{"compound": "alpha-quartz silica", "space_group": "P3_221, no. 154", "system": "Ga(Si)–P(Si), charge 0", "method": "r²SCAN", "Bader charge of O (one atom 0.6 Å from the defect's centre) [e]": -1.48, "Bader charge of O (one atom 2.3 Å from the defect's centre, the lower in value of 2 sorts there) [e]": -1.60, "Bader charge of O (one atom 2.3 Å from the defect's centre, the higher in value of 2 sorts there) [e]": -1.49, "Bader charge of O (one atom 2.6 Å from the defect's centre) [e]": -1.59, "Bader charge of O (one atom 2.7 Å from the defect's centre) [e]": -1.48, "Bader charge of O (one atom 2.8 Å from the defect's centre) [e]": -1.60}
{"compound": "a-HfO2 (6.7 OH/nm²)", "system": "surface O atom (bonded to 3 Hf; 3.4 Å below the surface's top heavy atom; one of 6 alike)", "method": "r2SCAN on r2SCAN+rVV10 geometries", "remark": "one small patch, and a learned potential made the glass", "Bader charge of O (ground state) [e]": -1.30, "Bader charge of O (with the core hole, counting its charge) [e]": -0.79, "range of the initial-state O 1s shifts over the like atoms (highest less lowest) [eV]": 0.44}
{"compound": "a-Al2O3 (7.2 OH/nm²)", "system": "O atom (bonded to C, and to Al of the surface) of intact adsorbed butanal, coverage 0.90 per nm²", "method": "r2SCAN on r2SCAN+rVV10 geometries", "remark": "one small patch, and a learned potential made the glass; the surface is metastable, as it has a lower form; less sure, as electrons probably drifted into a level that the hole pulls down", "Bader charge of O (with the core hole, counting its charge) [e]": -0.74, "adsorbate's gain of Bader electrons with the core hole (which overstates the charge transfer)": 0.26}